Calculated properties

a shorted capacitor of polar (Pca21) HfO2 (001) between Zr(0001) electrodes, 8 cation planes thick, hcp Zr strained to fit the film, abrupt single-domain model, polarization counted from cubic fluorite, at the interface that the polarization points away from by r2SCAN+rVV10 (remark: not checked against measurements; the electrode is strained by up to 7.1%; an electrode reconstructed) => areal density of contacts from the film's O to the electrode's Zr 25.5 per nm², shortest length of contacts from the film's O to the electrode's Zr 2.16 Å, mean length of contacts from the film's O to the electrode's Zr 2.31 Å, areal density of contacts from the film's Hf to the electrode's Zr 34.4 per nm², shortest length of contacts from the film's Hf to the electrode's Zr 2.94 Å, mean length of contacts from the film's Hf to the electrode's Zr 3.55 Å
reaction Cu(Me-amd)* → Cu* + Me-amd* on Al-terminated θ-CuAl2(001) precovered with 2.7 CH3CH(CH2)CH3 per nm², 1.46 nm² cell, Me-amd: N,N'-dimethylacetamidinate by rev-vdW-DF2 (remark: this method missed its lab check on clean surfaces' barriers; the surface itself rearranges; the saddle has no imaginary mode on a rigid slab; the search may have missed a lower arrangement of the layer) => activation barrier from the adsorbed reactant 0.07 eV
bare InAs(110), Cl atom (in ClMoO2; bonded to Mo) of the adsorbed product of the step MoO2Cl2 → MoO2Cl* + Cl*, coverage 0.64 per nm² by r2SCAN ΔSCF on r2SCAN+rVV10 geometries (remark: not checked against measurements; the product may have lower forms) => initial-state part of the Cl 2p3/2 shift (relative to Cl bonded to Mo in gaseous MoO2Cl2) -0.24 eV
AlP (F-43m) with Te on 3.12% of the P sites (7.6×10²⁰ cm⁻³), periodic array of neutral dopants, at the undoped r2SCAN lattice, no spin-orbit coupling by r2SCAN (remark: the same calculation in HSE06 missed its lab check) => optical effective mass (undoped host with as many electrons in rigid bands) 0.422 m_e, unscreened plasma energy (undoped host with as many electrons in rigid bands) 1.58 eV
isolated W adatom on Cu(111) at an A step (square microfacet) by r2SCAN+rVV10 (remark: the adatom is metastable, as it's lower once it enters or rearranges the surface) => distance to the nearest Cu atom (at the step's foot) 2.51 Å, Bader charge (at the step's foot) 0.35 e, magnitude of its Hirshfeld spin moment (at the step's foot) 2.84 μB
ordered Mg₀.₂₅Zn₀.₇₅Se [P4̄3m], substitutional cadmium on the magnesium site, ordered phase of the alloy, optimal growth conditions for incorporation, chemical potentials of -1.49 eV (Cd) and -2.91 eV (Mg) relative to their elemental references by r2SCAN with HSE06 band edges (remark: not checked against measurements) => formation energy with Fermi level at valence band top (charge +2) 0.90 eV, formation energy with Fermi level at valence band top (charge 0) 0.00 eV, formation energy with Fermi level in mid gap 0.00 eV
β-Si3N4(0001) with 6.0 NH2 and 6.0 NH per nm², gain peak (mostly the bend of NH bonded to two Si) in the infrared difference spectrum (after less before, reacting groups only, field normal to the surface, 20 cm-1 line width) of the step N-H* + N-Hf(NH2)3* → (N)2Hf(NH2)2* + NH3 (earlier: HfCl4 binds at N-H and loses Cl as HCl, then NH3 replaces the grafted group's Cl with NH2, releasing HCl (three times)), 1.5 nm² cell by r2SCAN+rVV10 (remark: such values missed their lab check in r2SCAN+rVV10; the product may have lower forms) => harmonic wavenumber 1196 cm-1
In_3 cluster on the clean NiAl(110) surface, most favorable adsorption geometry found, cluster unreacted with the surface by r2SCAN+rVV10 (remark: this method missed its lab check) => binding energy per atom against isolated adatoms (positive if bound) 0.12 eV, energy to detach one atom as an isolated adatom 0.24 eV, binding energy per atom against free atoms (positive if bound) 2.97 eV
ordered In₀.₅Al₀.₅P [P4̄m2], nitrogen in an interstitial position, atoms exchanged with reservoirs of the pure elements by HSE06 (remark: a lower state may be missing; not checked against measurements) => formation energy with Fermi level in mid gap 1.89 eV, most stable charge with Fermi level in mid gap -1 e, formation energy with Fermi level at valence band top (charge +1) 1.67 eV, formation energy with Fermi level at valence band top (charge 0) 2.01 eV, formation energy with Fermi level at valence band top (charge -1) 3.02 eV
ordered Mg₀.₅Zn₀.₅O [Pmc2₁], substitutional antimony on the magnesium site, chemically ordered alloy by r2SCAN => distance from the Sb atom to its nearest neighbour, O (charge +3) 1.91 Å, displacement of the Sb atom from the lattice site (charge +3) 0.25 Å, distance from the Sb atom to its nearest neighbour, O (charge +1) 2.02 Å, displacement of the Sb atom from the lattice site (charge +1) 0.14 Å
amorphous SiO2 with 4.1 OH per nm², C atom (in C8H20HfO4; bonded to 3 H and C; C-C 1.52 Å; one of 3 alike) of reacted Hf(OEt)4 (split into C6H15HfO3 (on O) and C2H5O (on Si)), coverage 0.34 per nm² by r2SCAN ΔSCF on r2SCAN+rVV10 geometries (remark: not checked against measurements; one small patch, and a learned potential made the glass; the surface is metastable, as it has a lower form; other products may be lower) => initial-state part of the C 1s shift (relative to C bonded to 3 H and C in gaseous Hf(OEt)4) 0.03 eV
clean α-Al₂O₃(11̄02) surface, ordered monolayer of the amine C4H11N (R-NH2 → RNH2*, R = butyl) by r2SCAN+rVV10 on rev-vdW-DF2 geometries (remark: not checked against measurements; a small difference, which magnifies errors) => reaction energy per added molecule (on going from 2.74 to 4.11 per nm², negative if favourable) -1.9 eV
Si (silicon) [Fd3̄m], chromium replacing silicon at the Shockley partial of 30° character, Burgers vector 1/6⟨112⟩, line along ⟨110⟩, glide plane (111), core structure: glide set, with its core atoms paired along the line, one defect per 15.4 Å of line by r2SCAN => distance from Cr to its nearest atom (in the bulk, charge 0) 2.41 Å, Löwdin charge of Cr (in the bulk, charge 0) 0.72 e, Hirshfeld moment of Cr (in the bulk, charge 0) 2.75 μB, relaxation volume (in the bulk, charge 0) 3.4 Å³
ordered Hf₀.₅Zr₀.₅O₂ [Pc], substitutional rhodium on the hafnium site, polar orthorhombic phase, Hf and Zr in alternate (001) planes, charge 0, spin 1/2, about C1 symmetry, nucleus: O with 1 Rh at 1.94 Å and 2 Zr at 2.06 to 2.21 Å, 1.94 Å from the atom with the most spin by PBEsol on HSE06 geometries => isotropic ¹⁷O hyperfine coupling a -12.1 MHz, axial ¹⁷O hyperfine coupling b (A∥ = a + 2b) -13.8 MHz, quadrupole coupling eQVzz/h of ¹⁷O -6.15 MHz, net spin on the atom (in its Voronoi cell) 0.080 electrons
amorphous oxide of Ga and Zn in the atomic ratio 1:2, O atom (neighbours Zn at 1.89 Å (which has 2 O), Zn at 1.92 Å (4 O), Zn at 1.95 Å (4 O); 2.8 Å from the defect) at an O vacancy (charge 0; the missing O was bonded to 4 Zn; nearest metals Zn at 1.4 Å, Zn at 1.4 Å, Zn at 1.7 Å, Zn at 3.1 Å and Zn at 3.4 Å) by r2SCAN (remark: not checked against measurements; a learned potential made the glass; with the core hole its sign may differ) => initial-state O 1s binding-energy shift (relative to its element's mean in the defect-free film) -0.65 eV, initial-state O 1s binding-energy shift (relative to the same atom without the defect) -0.91 eV
dissociation of MoF₆* into MoF₅* and F* on the Si-terminated (112) surface of tetragonal MoSi₂ precovered with 14.5 F atoms/nm², A = 1.24 nm² by optB88-vdW//rev-vdW-DF2 (remark: the same calculation in rev-vdW-DF2 missed its lab check on clean surfaces' barriers; the surface itself rearranges; the layer rearranges into a lower form than its reference; an adsorbed state may be short-lived; it may split as it lands; the layer has a lower arrangement that the search missed; counts from the reactant's rearranged layer; the top may be too high, as its layer is in a higher form than the reactant's; may include a further rebuilding of the surface; no saddle was found on the path) => energy of the proposed path's top above the separately adsorbed products 0.57 eV
amorphous oxide of Ga and Zn in the atomic ratio 2:1, Ga atom (bonded to 5 O; to 4 O without the defect; 2.40 Å from the defect) at interstitial H (charge +1; as a hydroxyl; nearest metals Ga at 2.3 Å, Ga at 2.4 Å, Ga at 2.6 Å, Ga at 3.3 Å and Ga at 3.3 Å) by r2SCAN (remark: such values missed their lab check; a learned potential made the glass) => quadrupole coupling C_Q of ⁷¹Ga -10.8 MHz, field-gradient asymmetry η 0.55
zb-AlN with 4.17% As on the anion sublattice, fully relaxed Al₄₈N₄₆As₂ supercell by HSE06 on r2SCAN+rVV10 geometries (remark: this method missed its lab check) => calculated band gap (counting any defect levels) 3.1 eV
a-InGaZnO (In:Ga:Zn = 2:1:2), O atom (neighbours Ga at 1.88 Å (which has 4 O), In at 2.06 Å (4 O), In at 2.23 Å (6 O); 1.68 Å from the defect) at an O vacancy (charge +2; the missing O was bonded to 1 In, 1 Ga and 1 Zn; nearest metals Ga at 1.9 Å, Zn at 2.0 Å, In at 2.6 Å, Ga at 3.3 Å and Ga at 3.3 Å) by LAK ΔSCF on r2SCAN geometries (remark: not checked against measurements; a learned potential made the glass; includes a lasting rearrangement of the glass; without the cell's charged background, about 0.2 eV higher per unit of positive charge) => core-level O 1s binding-energy shift (relative to its element's mean in the defect-free film) 0.26 eV
GaN (gallium nitride), cadmium–cadmium complex (Cd_Ga–Cd_Ga), charge +1, spin 3/2, about C1 symmetry, nucleus: Ga with 4 N at 1.90 to 1.96 Å, 4.09 Å from the atom with the most spin by PBEsol on HSE06 geometries (remark: the isotropic part lacks core polarization) => isotropic ⁶⁹Ga hyperfine coupling a -20.9 MHz, axial ⁶⁹Ga hyperfine coupling b (A∥ = a + 2b) 0.77 MHz
cation-codoped polar orthorhombic Hf₀.₅Zr₀.₅O₂ containing Sc (9.38% of cation sites) and V (9.38% of cation sites), stress-free, Hf₁₃Zr₁₃Sc₃V₃O₆₄ SQS supercell, one configuration by r2SCAN+rVV10 (remark: not checked against measurements) => mean optical permittivity 5.18
a-InGaZnO (In:Ga:Zn = 3:2:1), O atom (bonded to 3 In at 2.08 to 2.10 Å), sample 5, generated by quenching, no defect introduced by HSE06 on r2SCAN geometries (remark: such values missed their lab check; a learned potential made the glass) => quadrupole coupling C_Q of ¹⁷O 5.05 MHz
Ti₃SiC₂ (titanium silicon carbide) [P6₃/mmc], vacancy-mediated vanadium diffusion, Si-site substitutional–vacancy pair, vacancy also on the Si site by RPBE on r2SCAN geometries => magnetic moment of V (in the lowest state) 0 μB
ordered Sc₀.₁₂₅Al₀.₈₇₅N [Cm], substitutional niobium on the aluminum site, ordered alloy, Wyckoff position 2a, coordinated by 4 N at an average distance of 1.91 Å by HSE06 => highest stable charge 2 e